At the r2SCAN+rVV10//rev-vdW-DF2 level, the reaction CH3C(O)CHC(CH2)O* → CH2C(O)CHC(CH2)O* + H* on Mo(321) (remark: the same calculation in rev-vdW-DF2 missed its lab check) shows an activation energy from the adsorbed reactant of 0.56 eV. According to r2SCAN+rVV10//rev-vdW-DF2, the surface reaction BHF2_ads → BHF_ads + F_ads on single-crystal Ir(211) (remark: the same calculation in rev-vdW-DF2 missed its lab check; only an estimate, as no saddle converged) has an activation energy from the adsorbed reactant of 0.29 eV and an apparent activation barrier, referenced to the gas-phase reactant of -0.05 eV. According to r2SCAN+rVV10//rev-vdW-DF2, SiI2OC(CH3)(CHC(CH3)(O))(ads) → SiIOC(CH3)(CHC(CH3)(O))(ads) + I(ads) on CoSi(100) (Co/Si-terminated) (remark: the same calculation in rev-vdW-DF2 missed its lab check; an adsorbate has partly split; only an estimate, as no saddle converged; the slab's lower magnetic state isn't used) has an activation energy from the adsorbed reactant of 0.10 eV. At the RPBE//rev-vdW-DF2 level, the reaction cyclo[CH(O)CH2CH2CHCHCH]* → cyclo[CCH(O)CH2CH2CHCH]* + H* on Ru(10-11) shows an activation energy from the adsorbed reactant of 0.54 eV. At the optB88-vdW//rev-vdW-DF2 level, the reaction Al(EtCp)(CH3)* → Al(CH3)* + (EtCp)* on Al/Ir-terminated IrAl(110) (remark: the same calculation in rev-vdW-DF2 missed its lab check) shows an activation energy from the adsorbed reactant of 0.24 eV. At the RPBE//rev-vdW-DF2 level, SiC* → C* + Si* on Rh(211) shows an activation energy from the adsorbed reactant of 0.49 eV. At the r2SCAN+rVV10//rev-vdW-DF2 level, the NiSi(010) surface step SiHI(ad) → SiI(ad) + H(ad) (Ni/Si-terminated, cell edges b < a < c) (remark: the same calculation in rev-vdW-DF2 missed its lab check) shows an activation energy from the adsorbed reactant of 0.52 eV. According to RPBE//rev-vdW-DF2, the elementary step RuO4* → RuO3* + O* on the Ru/Si-terminated (110) surface of RuSi in the CsCl structure type (remark: the surface itself rearranges; a reactant or product has no intact minimum) has an activation energy from the adsorbed reactant of 0.84 eV and an apparent activation barrier, referenced to the gas-phase reactant of -2.31 eV. According to r2SCAN+rVV10//rev-vdW-DF2, the reaction CH3CC* → CH2CC* + H* on Mo/N-terminated β-Mo2N(001) (remark: the same calculation in rev-vdW-DF2 missed its lab check) has an activation energy from the adsorbed reactant of 0.33 eV. At the optB88-vdW//rev-vdW-DF2 level, H atom transfer from adsorbed CH2C(C)CH2 to the Si-terminated (112) surface of tetragonal MoSi2, leaving CH2C(C)CH* (remark: the same calculation in rev-vdW-DF2 missed its lab check; the surface itself rearranges) shows an activation energy from the adsorbed reactant of 1.30 eV. At the rev-vdW-DF2 level, the surface reaction CHCHCHCCH_ads → CHCCHCHC_ads + H_ads on single-crystal Cu(111) (remark: this method missed its lab check) shows an activation energy from the adsorbed reactant of 1.09 eV.